Simulation summary

At the r²SCAN with spin–orbit coupling level, holes in Cu4CdZnSn2S8 (space group P-42m) (remark: The undoped crystal's own electrons and holes change the coefficient by 10 μV/K or more up to 10¹⁹ per cm³ at 600 K and up to 10²⁰ at 900 K, and the second set's often at heavier doping and lower temperature too. Those values, of which some even have their sign reversed, hang on the gap, and on giving electrons and holes the same relaxation time. r2SCAN usually makes a gap too narrow. HSE06 gives these bands a gap of 1.13 eV) shows a maximum PF/τ at 300 K of 15 ×10¹⁰ W/(m K² s), a maximum PF/τ at 600 K of 36 ×10¹⁰ W/(m K² s) and a maximum PF/τ at 900 K of 56 ×10¹⁰ W/(m K² s).